First-principles data

| compound | symmetry | system | method | remark | conduction band minimum below the vacuum level [eV] | experimental value |
|---|---|---|---|---|---|---|
| SnSiO4 | Cmmm | (010) surface, 16.1 Å film | PW91 | - | 5.68 | - |
| monoclinic zirconium titanate | C2/m | (100) surface plane, 18.2 Å thin film | PBE | - | 3.79 | - |
| cubic dicalcium silicide | - | (111) surface plane, 12.4 Å thin film | r2SCAN | - | 1.97 | - |
| orthorhombic ditantalum pentoxide | Cmmm | (010) surface plane, 13.0 Å thin film | HSE03 | - | 4.38 | Ta2O5 (phase not stated): electron affinity = 3.2 eV |
| Bi2S3Sb2Te3 | - | point defect Ti_Sb (6-fold site) in a sheet, on 1 of 4 sublattice sites | r2SCAN | doubtful | 4.84 | - |
| Ge3H | - | atomically thin sheet | r²SCAN+D3(BJ) | - | 3.87 | - |
| hexagonal lithium zinc antimonide | P63mc | (10-10) surface plane, 15.5 Å thin film | PBE | - | 3.90 | - |
| rhombohedral AlGaO3 | R-3 | (10-11) surface plane, 12.2 Å thin film | PBE | - | 4.56 | - |